First-principles data

| formula | symmetry | system | functional | remark | result |
|---|---|---|---|---|---|
| wurtzite AlN with O on 6.25% of the anion sites and compensating vacancies on 2.08% of the cation sites | - | (0001) film at -3% biaxial strain, Al47N45O3 cell, single domain | r2SCAN+rVV10 | - | clamped-ion piezoelectric constant e33 -0.56 C/m²; internal-strain part of the piezoelectric constant e33 1.55 C/m²; clamped-ion elastic constant C33 528 GPa |
| B4 Ni1 Y1 | No. 139 | structure optimized with r2SCAN | r2SCAN with spin–orbit coupling + Boltzmann transport with a constant mean free path | the same calculation in r2SCAN missed its lab check; a component's sign depends on the scattering that is assumed | ordinary weak-field Hall coefficient at 295 K (negative if electron-like) (field along a) -1.16 ×10⁻¹⁰ m³/C; ordinary weak-field Hall coefficient at 295 K (negative if electron-like) (field along c) -9.76 ×10⁻¹⁰ m³/C; ordinary weak-field Hall coefficient at 295 K (negative if electron-like) (averaged over directions) -4.02 ×10⁻¹⁰ m³/C |
| gas-phase protolysis Pt(MeCp)(CH3)3 + N2H4 → Pt(NH2NH)(CH3)3 + MeCpH | - | MeCpH: 1-methylcyclopentadiene | PW6B95-D3(BJ)//ωB97X-D3(BJ) | the same calculation in ωB97M-V missed its lab check on activation energies; the saddle lies below the separated products | activation enthalpy at 298 K (from separated reactants, singlet path) 108.8 kJ/mol |
| anatase-type TiO2 with a clean exposed (101) plane | - | ordered monolayer of the thiol C8H18S (R-SH → RS* + H*, R = octyl, H* on a surface anion), grafting density 5.17 molecules/nm², 2 per simulation cell | rev-vdW-DF2 | this kind of calculation missed its lab check; protons moved, so the layer isn't quite the equation's product | monolayer thickness (from the uncoated surface's top atom to the molecules', not counting H) 10.6 Å |
| amorphous indium gallium zinc oxide with an atomic ratio of In:Ga:Zn = 4:1:1 | - | O atom (bonded to 2 In and 2 Ga; 3.82 Å from the defect) at interstitial H (charge -1; as H on metal; nearest metals In at 1.9 Å, In at 2.2 Å, In at 2.5 Å, In at 2.6 Å and Zn at 3.2 Å) | LAK on r2SCAN geometries | such values missed their lab check; a learned potential made the glass; usually not the lowest form at this charge; includes a lasting rearrangement of the glass | quadrupole coupling C_Q of ¹⁷O -2.29 MHz |
| pristine RuAl(110) | - | surface Ru atom (bonded to 6 Al and 4 Ru, and to 2 C of the adsorbate; 0.2 Å above the adsorbate-free surface's top heavy atom; one of 2 alike) beside intact adsorbed CpH, surface coverage 1.00 nm⁻² | r2SCAN ΔSCF on r2SCAN+rVV10 geometries | its lab check passed, but had no case like this; its calibration, in a metal, may not carry over | core-level Ru 3d5/2 binding energy (from the Fermi level, calibrated to one measured line) 278.96 eV |
| layered hexagonal Zn0.67Mg0.33O with Y donors on 8.33% of the cation sublattice and compensating metal-site vacancies on 4.17% of it, flat layers imposed | - | zero stress, one Zn26Mg16Y4O48 special quasirandom structure (SQS) | DFT-PBEsol | not checked against measurements | lattice constant a 3.492 Å; lattice constant c 4.359 Å |
| bond-breaking step CO2* → CO* + O* on oxygen-precovered iridium (111), 9.7 O nm⁻² | - | periodic surface cell of 1.03 square nanometres | optB88-vdW//rev-vdW-DF2 | not checked against measurements; the layer rearranges into a higher form than its reference, and a lower one may exist; the search may have missed a lower arrangement of the layer | reaction energy (each species adsorbed separately) 1.17 eV |
| the reaction CNH2* → NH2* + C* on Ni/Si-terminated NiSi(111) | - | - | rev-vdW-DF2 | - | C-N distance in the transition state (breaking bond) 2.26 Å; magnitude of the transition state's imaginary frequency (rigid slab) 284 cm-1; net Bader charge on the adsorbate in the transition state -2.16 e; zero-point correction to the forward barrier -0.10 eV |
| scandium trialuminide | No. 221 | interstitial boron, lowest-energy site, B coordinated by 4 Al and 2 Sc, B from B2H6 with H2 as by-product | r2SCAN+rVV10 on rescaled r2SCAN geometries | not checked against measurements | solution energy (without zero-point energy) 1.61 eV; solution energy (with zero-point energy from r2SCAN) 1.29 eV |
| β-silicon nitride | - | interstitial rhodium, total spin moment of 2 μB in the +1 charge state and 1 μB in the 0 charge state | DD-r2SCAN | - | mass-weighted displacement ΔQ between the charge states (+1/0) 3.70 amu^½ Å; largest displacement of an atom between the charge states (+1/0) 0.34 Å |
| reaction N2H4* + CH3O* → CH3OH* + NH2NH* on N-terminated ε-TaN(10-11) | - | - | harmonic transition-state theory on optB88-vdW//rev-vdW-DF2 | the same calculation in rev-vdW-DF2 missed its lab check on barriers | log10 of the forward rate constant in s⁻¹ (200 °C, per site at unit coverages) 2.3; log10 of the forward rate constant in s⁻¹ (300 °C, per site at unit coverages) 4.2; log10 of the forward rate constant in s⁻¹ (400 °C, per site at unit coverages) 5.5; log10 of the backward rate constant in s⁻¹ (300 °C, per site at unit coverages) 6.6 |
| MoCl adsorbed on Mo(110) precovered with 7.1 Cl per nm² | - | 1.12 nm² cell | r2SCAN+rVV10//rev-vdW-DF2 | the same calculation in rev-vdW-DF2 missed its lab check on clean surfaces | formation energy (against Mo(s), HCl(g) and H2(g)) 0.11 eV; change in adsorption energy from the clean surface (positive if weaker) 0.91 eV |
| Mo(CO)6 adsorption on fluorinated β-Ga2O3(010) (2.9 F_t and 8.7 F_br per nm²) | - | molecular adsorption, coverage 0.73 nm⁻² | ωB97M-V//r2SCAN+rVV10 | not checked against measurements; the surface is metastable, as it has a lower form | adsorption energy (negative if bound) -1.07 eV |
| wurtzite GaN with B on 4.17% of the cation sites | - | (0001) film at -2% biaxial strain, one quasi-random Ga46B2N48 cell, single domain | DFT (LDA) | not checked against measurements | elastic constant C11 412 GPa; elastic constant C12 172 GPa; elastic constant C13 113 GPa; elastic constant C33 465 GPa; elastic constant C44 96 GPa |
| amorphous indium gallium zinc oxide with an atomic ratio of In:Ga:Zn = 2:1:1 | - | In atom (bonded to 5 O; to 6 O without the defect; 2.36 Å from the defect) at an O vacancy (charge +2; the missing O was bonded to 3 In and 1 Zn; nearest metals In at 2.4 Å, Zn at 2.5 Å, In at 2.6 Å, In at 2.6 Å and In at 3.4 Å) | HSE06 on r2SCAN geometries | such values missed their lab check, which had only other elements; a learned potential made the glass; the sign means little, as η is near 1 | quadrupole coupling C_Q of ¹¹⁵In -274 MHz |
| Hf(NEt2)4 adsorbed on bare W(110) | - | molecular adsorption, coverage 0.67 nm⁻² | vdW-DF2 | the same calculation in r2SCAN+rVV10 missed its lab check | adsorption energy (negative if bound) -0.72 eV |
| gas-phase ion-pair dissociation e⁻ + SiCl2I → SiCl2⁺ + I⁻ + e⁻ | - | - | ωB97M-V//ωB97X-D3(BJ) | not checked against measurements | thermochemical threshold energy at 0 K 7.88 eV |
| beryllium–cobalt neutral-atom pair in isolation | - | unrestricted formalism, lowest electronic state obtained | scalar-relativistic r2SCAN | - | net number of unpaired spins (0.1 Å apart) 1; net number of unpaired spins (0.125 Å apart) 1; net number of unpaired spins (0.15 Å apart) 1; net number of unpaired spins (0.2 Å apart) 1; net number of unpaired spins (0.25 Å apart) 1; net number of unpaired spins (0.3 Å apart) 1 |
| gaseous Zn(SMe)2 | - | name: bis(methanethiolato)zinc | ωB97M-V//ωB97X-D3(BJ) | - | change in the cation's energy on relaxing from the neutral's geometry -0.18 eV |
| a free-standing (0001) film of 4 cation layers cut from wurtzite (P63mc) GaN | - | 2×2 cell, with 3 × (OH⁻ added on the positive face and H⁺ added on the negative face) per 35 Å² cell | one-shot HSE06 on r2SCAN+rVV10 orbitals and geometries | this method missed its lab check; sensitive to the arrangement of H; the k-mesh can miss a band edge | ionisation energy (from the bulk band edge, polarization's positive face) 5.57 eV; ionisation energy (from the bulk band edge, polarization's negative face) 4.88 eV |
| Si–N bond cleavage by HF together with H3O⁺ in the silicon nitride cluster model Si(NHSiH3)2(OH)-NHSiH3 in aqueous solution | - | microsolvated by 3 additional H2O, c(preassociated etchant) = 1 mol/L, associative path | ωB97M-V/C-PCM//B3LYP-D4 | this method missed its lab check | Gibbs energy of the reactant complex relative to the separated reactants (25 °C) 1.5 kJ/mol; Gibbs energy of the first transition state relative to the separated reactants (Si-F forms and 2 H transfers, 25 °C) 26.5 kJ/mol; Gibbs energy of the first intermediate relative to the separated reactants (adduct, 25 °C) -14.2 kJ/mol; Gibbs energy of the second transition state relative to the separated reactants (H transfer, 25 °C) -19.0 kJ/mol; Gibbs energy of the second intermediate relative to the separated reactants (adduct, 25 °C) -42.5 kJ/mol; Gibbs energy of the third transition state relative to the separated reactants (Si-N breaks, 25 °C) -19.5 kJ/mol |
| bare monoclinic HfO2(-111) | - | Cl atom (bonded to B) of intact adsorbed BCl3, coverage 0.76 per nm² | r2SCAN ΔSCF on r2SCAN+rVV10 geometries | its lab check passed, but had no case like this | core-level Cl 2p3/2 binding energy (from the vacuum level of the adsorbate-free surface, calibrated to one measured line) 204.30 eV |
| gas-phase reaction Ta(SiH3)Cl4 → TaCl4 + SiH3 | - | - | PBE0-D3(BJ) | not checked against measurements | bond dissociation enthalpy at 298 K 182.7 kJ/mol; reaction entropy at 298 K and 1 bar 151 J/(mol K) |
| Ga1 P1 Pt5 | No. 123 | structure optimized with r2SCAN | r2SCAN + Boltzmann transport with a constant mean free path | this method missed its lab check; the lattice has imaginary phonons at 295 K in one or more functionals; a component's sign depends on the scattering that is assumed; the bands' parts of the mean Hall coefficient nearly cancel, so unequal scattering could change even its sign | ordinary weak-field Hall coefficient at 295 K (negative if electron-like) (field along a) -3.48 ×10⁻¹⁰ m³/C; ordinary weak-field Hall coefficient at 295 K (negative if electron-like) (field along c) 23.0 ×10⁻¹⁰ m³/C; ordinary weak-field Hall coefficient at 295 K (negative if electron-like) (averaged over directions) 5.35 ×10⁻¹⁰ m³/C |
| a-Ta2O5 slab with 4.7 surface OH per nm² | - | reaction Hf(NMe2)4 → HfC8H24N4(H2)* (in which the surface's O-H bond parts, with what it took from the surface in brackets; Hf(NMe2)4 = tetrakis(dimethylamido)hafnium) at a full inhibitor layer of trimethoxy(propyl)silane (bound by Si(nPr)(OMe)3 + H* → SiC5H13O2* + CH4O; 1.6 per nm²), 1.27 nm² periodic slab model | HSE06-D3(BJ)//r2SCAN+rVV10 | not checked against measurements; one patch of a glass that a learned potential made; the slab has a lower form; the top may be a constrained point on the way into the layer | transition-state energy (relative to the separated reactants) -0.02 eV |
| zinc–gold neutral-atom pair in isolation | - | state: lowest found, energy reference: free atoms | scalar-relativistic LDA | not checked against measurements | interaction energy (0.35 Å apart) 8231.1 eV; interaction energy (0.4 Å apart) 5614.0 eV; interaction energy (0.45 Å apart) 3959.8 eV; interaction energy (0.5 Å apart) 2845.5 eV; interaction energy (0.6 Å apart) 1493.5 eV; interaction energy (0.7 Å apart) 823.0 eV |
| copper | No. 225 | lead impurity atom on the (100) facet, unreconstructed vicinal (9 -1 1) surface, steps along [011], terrace width 11.4 Å, one Pb per 7.6 Å of step length, Pb substituting for a surface-layer Cu atom at the foot of the step | DFT-PBEsol | converged only to about 0.04 eV | change in the work function from the clean surface's -0.11 eV |
| N-substituted 4H-SiC (P63mc, 2.78% of Si atoms replaced, dopant density 1.3×10²¹ cm⁻³) | - | periodic array of neutral dopants, site beside 4 C (quasi-cubic), at the undoped r2SCAN lattice, site symmetry m | DFT (r2SCAN) | not checked against measurements; another form is close in energy, and other methods may prefer it | mean linear lattice strain if the cell were freed -0.241 %; lattice strain along c if the cell were freed -0.450 %; lattice strain perpendicular to c if the cell were freed -0.136 %; linear lattice strain per dopant density -1.79 Å³; computed change in the band gap from the dopants' lattice strain alone 0.016 eV |
| hydrogenated amorphous silicon carbide (SiC:H) with 42% H (modelled as Si40C44H60) | - | one CO molecule, at one cell's bottleneck, centred 1.23 Å from the nearest atom of the undisturbed glass, closest contact C to H 1.87 Å, at the transition state | r2SCAN+rVV10 | the glass is a bond-switching model; for the intact gas, which may also react with the glass | Bader charge of the molecule -0.10 e; bond length in the molecule 1.146 Å; largest displacement of an atom of the glass 1.33 Å; strain energy of the glass 0.39 eV |
| Cl-passivated Si(001)-(2×1) with rebonded SB step edges | - | reaction GeH4(g) + Cl* → H* + GeH3Cl(g) (exchange with a surface group; the two bonds swap partners) at a surface Si atom that is rebonded to a step, 4.73 nm² simulation cell | ωB97M-V//r2SCAN+rVV10 | not checked against measurements | adsorption energy before reaction (negative if bound) -0.34 eV; reaction energy (from the separated reactants to the separated products) 0.22 eV; reaction energy (from the separated reactants to the adsorbed products, before desorption) -0.09 eV; desorption energy of the gaseous product 0.31 eV |
| N_O defect in a-In-Zn-O (In/Zn = 2/1) | - | first shell of the O site before the defect is introduced: Zn at 1.98 Å, In at 2.12, 2.12 and 2.59 Å | hybrid DFT (HSE06) | a learned potential made the glass; not checked against measurements, and a related check on crystals missed; a single hole may be bound too weakly; one site in one model | effective correlation energy U -0.09 eV |